At the BEEF-vdW on rev-vdW-DF2 geometries level, an ordered monolayer of the thiol C11H24OS (R-SH → RS* + ½ H2, R = 11-hydroxyundecyl) on Cu(100) (clean surface) (Γ = 4.51 molecules nm⁻², 2/cell) (remark: not checked against measurements; without the metal adatoms that real thiolates bind) shows a reaction energy per molecule (from the uncoated surface and the gas, negative if favourable) of -1.83 eV.